Q: What does r2SCAN+rVV10 give for La4SbP2O (Cmcm)?
A: The average Bader charge of La is 1.69 e, the average Bader charge of Sb is -1.74 e, the average Bader charge of P is -1.82 e and the average Bader charge of O is -1.38 e.

Q: What does r2SCAN+rVV10 give for C5H4BrCl2CuN (C2/c)?
A: The nitrogen 2p occupation number per atom is 3.6, the band center ε_2p − E_VBM of occupied N states is -5.40 eV, the hydrogen 1s occupation number per atom is 0.7, the band center ε_1s − E_VBM of occupied H states is -6.12 eV, the copper 3d occupation number per atom is 9.3 and the band center ε_3d − E_VBM of occupied Cu states is -2.08 eV.

Q: What does r2SCAN give for AcCO (C2/m)?
A: The oxygen 2p occupation number per atom is 4.7 and the band center ε_2p − E_VBM of occupied O states is -1.25 eV.

Q: What does r2SCAN give for Mg3In2Sn (P4/mmm)?
A: The real dielectric function ε1(633 nm) is -20 and the ε″(633 nm) is 41.

Task: estimate the r2SCAN result for HfWZn4 (F-43m).
Answer: ε2 at 0.5 eV excluding the intraband (Drude) term 63, ε2 at 0.75 eV excluding the intraband (Drude) term 49, ε2 at 1 eV excluding the intraband (Drude) term 52, ε2 at 1.25 eV excluding the intraband (Drude) term 27, ε2 at 1.5 eV excluding the intraband (Drude) term 17 and ε2 at 2 eV excluding the intraband (Drude) term 18

Q: What does r2SCAN give for GdOsB4 (Pbam)?
A: The volume per atom is 10 Å³/atom.

Task: estimate the r2SCAN result for BaAg2AuIn (Imm2).
Answer: ρλ along the worst axis 23.9 ×10⁻¹⁶ Ω m²

Task: estimate the r2SCAN result for PdPt2 (I4/mmm).
Answer: magnetic polarization J 0.27 T and degree of spin polarisation at the Fermi energy -31 %

Task: estimate the r2SCAN result for Sc2Fe5C4 (Fmmm).
Answer: magnetic polarization J 0.38 T and degree of spin polarisation at the Fermi energy -7 %

Task: estimate the r2SCAN result for BaMg2Si (P4/nmm).
Answer: minimum Mg–Si interatomic distance 2.79 Å and minimum Ba–Si interatomic distance 3.44 Å

Task: estimate the r2SCAN result for SrMg2Ga2 (I4/mmm).
Answer: Sr-site Vzz 3.48 ×10²¹ V/m², asymmetry parameter of the electric field gradient at Sr 0.00, Sr NQCC (absolute value) 25.7 MHz, maximum strontium nuclear quadrupole resonance (NQR) frequency 4.28 MHz, Mg-site Vzz -0.34 ×10²¹ V/m² and asymmetry parameter of the electric field gradient at Mg 0.00

Task: estimate the HSE06 result for Sc2OCl2 (C2/m).
Answer: calculated smallest valence-to-conduction band separation at the same k-point 0.61 eV

Q: What does HSE06 give for Cu2PdF8 (P21/c)?
A: The calculated smallest valence-to-conduction band separation at the same k-point is 2.84 eV.

Q: What does r2SCAN shifted to the HSE06 gap give for AgPtPuO6 (P-31c)?
A: The calculated onset energy in excess of the band gap Eg is 0.06 eV, the direct absorption onset at α = 10 μm⁻¹ is 1.24 eV, the direct contribution to the absorption coefficient at 589 nm is 18 per μm and the ideal solar cell efficiency η (thickness L = 0.5 μm, direct absorption) is 29.6 %.

Task: estimate the r2SCAN+rVV10 result for Sr2InSbP (P21/m).
Answer: average Bader charge of Sr 1.42 e, average Bader charge of In 0.11 e, average Bader charge of Sb -1.27 e and average Bader charge of P -1.68 e

Q: What does r2SCAN give for the 193Ir Mössbauer parameters of Y5IrS4 (I4/mmm)?
A: The chemical isomer shift of Ir relative to iridium metal is 3.23 mm/s.

Task: estimate the r2SCAN shifted to the HSE06 gap result for SrBiO3 (C2/c).
Answer: calculated onset energy in excess of the band gap Eg 0.57 eV, direct absorption onset at α = 10 μm⁻¹ 2.03 eV, direct contribution to the absorption coefficient at 589 nm 31 per μm and ideal solar cell efficiency η (thickness L = 0.5 μm, direct absorption) 16.7 %

Q: What does r2SCAN give for Cs2URu3O12 (R-3m)?
A: The density of states at the Fermi level with spin-orbit coupling is 0.22 per eV per atom.

Q: What does r2SCAN give for Na4Al3Ge3O12I sodalite?
A: The enthalpy of formation is -2.4 eV per atom.

Task: estimate the r2SCAN result for the 155Gd Mössbauer parameters of LiGd(CN2)2 (P21/m).
Answer: Gd Mössbauer isomer shift with respect to a source in SmPd3 0.59 mm/s, signed quadrupole coupling constant (QCC) of Gd 5.55 mm/s, Gd-site Vzz 12.6 ×10²¹ V/m² and asymmetry parameter of the electric field gradient at Gd 0.42

Task: estimate the r2SCAN result for SrLa3Ru (Pm-3m).
Answer: DOS at the Fermi level 0.80 per eV per atom

Q: What does r2SCAN+rVV10 give for C13H13NO2 (Cc)?
A: The N-site Vzz is -8.91 ×10²¹ V/m², the asymmetry parameter of the electric field gradient at N is 0.08, the N NQCC (absolute value) is 4.40 MHz and the maximum nitrogen nuclear quadrupole resonance (NQR) frequency is 3.39 MHz.

Q: What does r2SCAN+rVV10 give for BaBi2S4 (P-6)?
A: The band center ε_3p − E_VBM of occupied S states is -1.98 eV.

Task: estimate the r2SCAN result for Cd2ZnTeO6 (R3).
Answer: me* (DOS) 0.22 m_e, effective density of states in the conduction band at 300 K 2.6e+18 cm⁻³, energy separation between the two lowest conduction bands 3.41 eV, hole mass 2.7 m_e, density-of-states mass md* for holes 3.9 m_e and effective density of states for holes at T = 300 K 1.9e+20 cm⁻³